First-principles data

| compound | symmetry | functional | remark | result |
|---|---|---|---|---|
| AlBAs2 | P-3m1 | PBE+D3(BJ) | doubtful | unit cell dimension c 13.88 Å |
| ZrSSe | R3m, No. 160 | PBE+D3(BJ) | doubtful | unit cell dimension c 18.43 Å |
| BiCuTe2 | P-4m2, No. 115 | PBE+D3(BJ) | doubtful | unit cell dimension c 5.176 Å |
| SnZnAu2O4 | P-3m1, No. 164 | PBEsol | doubtful | unit cell dimension c 12.51 Å; avg. NN distance at the Au site (2 neighbors) 2.095 Å |